Computed values

Task: estimate the PET-OMat-S (machine-learned potential) result for CaSnN2 (space group I-42d) (remark: doubtful: it relaxed to a cell whose proportions differ from the given one's by over 8%).
Answer: volume 17 Å³ per atom